DFT results

DFT-PBEsol gives Lu2VAsO8 in I-4m2 a bulk modulus K of 146 GPa.

PET-OMAD-S (machine-learned potential) gives SnHgCu₂Se₃Te in Cm ((010) in-plane biaxial strain of -0.5%) a V/N of 25.3 A^3/atom.

WC gives BiTa₂K₃O₉ in P3̄m1 a G_VRH of 110.2 GPa, an E_Hill of 270.0 GPa, a stiffness matrix element C11 of 302.7 GPa, a stiffness matrix element C12 of 80.98 GPa and a stiffness matrix element C13 of 106.9 GPa.

DFT-PBEsol gives ScYNiSiO₆ in R3 a bulk modulus K of 184 GPa.

DD-RSH-CAM predicts that C₂Cl₄S₂ in P2₁/c (pressurized to 6 GPa) has a calculated bandgap energy of 4.92 eV.

hybrid DFT (HSE06) predicts that Ir₆Ti₄LaCa in I4/mmm has an enthalpy of formation of -0.91 eV/atom.

DFT-PBEsol gives ZnCuAgSiTe₄ in I4̄ an enthalpy of formation of -0.12 eV/atom.

hybrid DFT (HSE06) gives WTa₃Ti₂C₃ in P3m1 a calculated bandgap energy of 0.00 eV.

hybrid DFT (HSE06) gives ZnGa₆La in P4/mmm an enthalpy of formation of -0.36 eV/atom.

DFT-PBEsol gives Ni₃VSe₄ in P4̄3m an enthalpy of formation of -0.46 eV/atom.

DFT (LDA) gives NbTiSe in P4/nmm a calculated bandgap energy of 0.00 eV.

PET-MAD-S 1.6+D3(BJ) (machine-learned potential) predicts that BiCaSrBr in R3m has an enthalpy of formation of -1.62 eV/atom.

DFT (r2SCAN) gives InZnAgAu in F4̄3m a ρ_calc of 11.38 g/cm3, a mean nearest-neighbour distance of 2.843 Å, an a-axis length of 6.565 Å and a mean distance between the gold site and the 8 closest atoms of 2.843 Å.

PET-OMat-S (machine-learned potential) gives Zn₃Cd₂HgTe₆ in P3m1 a bulk modulus K of 37 GPa.

rev-vdW-DF2 predicts that ZrKO₃ in C2/m has a calculated bandgap energy of 3.30 eV.

DFT-PBEsol predicts that Al₂GaZn₂ in P2/m (remark: doubtful: it relaxed to a cell whose proportions differ from the given one's by over 8%) has an enthalpy of formation of 0.10 eV/atom.

DFT (r2SCAN) predicts that Ga₃AlIn₂P₆ in P1 has a static dielectric constant of 11.6.

DFT (r2SCAN) gives Hg₂Cd₂SSe₂Te in Amm2 a G_VRH of 14.19 GPa, an E_Hill of 38.80 GPa, a ν_H of 0.367, a v_L (polycrystal) of 3.203 km/s, an aggregate shear-wave velocity V_S of 1.469 km/s and a Θ_D (elastic) of 159.0 K.

TASK gives SrZrO2Te in P4mm (remark: doubtful) a harmonic average of the effective mass of holes over crystal directions of 0.823 mₑ.

DFT (r2SCAN) gives AlAuHf in F4̄3m (remark: doubtful: two programs disagree under PBEsol) a V/N of 20.2 A^3/atom.

HISS gives InAl₃Ni₂ in Pn3̄m a calculated bandgap energy of 0.00 eV.

rVV10 gives YBr₂Cl in P1 (in the ScBr₂Cl lattice) a lowest Γ-point phonon frequency excluding acoustic modes (imaginary reported as negative) of 51.31 1/cm.

DFT-PBEsol predicts that La2RuP in Amm2 (remark: doubtful) has a bulk resistivity at room temperature of 145.0 μΩ·cm.

PET-OMAD-S (machine-learned potential) gives GeSiN₂O in Cc a G_VRH of 82.28 GPa, an E_Hill of 201.6 GPa, a ν_H of 0.225, a v_L (polycrystal) of 7.886 km/s, an aggregate shear-wave velocity V_S of 4.697 km/s and a Θ_D (elastic) of 660.3 K.